Mo3Co2NiSi3 (P3m1) by PET-OMat-S (machine-learned potential) -> second-order elastic constant C44 58.04 GPa, isotropic Poisson ratio (VRH) 0.395, aggregate compressional wave velocity V_P 5.751 km/s, shear sound speed (polycrystalline) 2.394 km/s, Debye temperature from elastic constants 331.4 K
Zr3ON (R3c) by r²SCAN -> mass density 6.990 g/cm^3, avg. NN distance r_NN 2.259 angstrom, unit cell dimension a 5.644 angstrom, c 15.69 angstrom, mean interatomic distance between oxygen and its 6 nearest neighbouring atoms 2.294 angstrom, mean interatomic distance between nitrogen and its 6 nearest neighbouring atoms 2.279 angstrom